Calculated properties

## the reaction MoF6* → MoF5* + F* on Mo(110) precovered with 5.3 H per nm², 1.12 nm² cell
optB88-vdW//rev-vdW-DF2 results
remark: the same calculation in rev-vdW-DF2 missed its lab check on clean surfaces' barriers; DFT didn't follow the whole path; the saddle is mainly another motion than the bond's breaking; further bonds break past the saddle
activation energy from the adsorbed reactant: 0.40 eV

## the reaction Ru(PhEt)(chd)* → Ru(cyclo[C(CHCH3)CHCHCHCHCH])(chd)* + H* on Ru(0001) precovered with 3.8 NH per nm², 1.59 nm² cell, PhEt: ethylbenzene, chd: 1,3-cyclohexadiene
optB88-vdW//rev-vdW-DF2 results
remark: the same calculation in rev-vdW-DF2 missed its lab check on clean surfaces' barriers
activation energy from the adsorbed reactant: 0.50 eV
transition-state energy relative to that on the clean surface, both referenced to the gas phase: 0.73 eV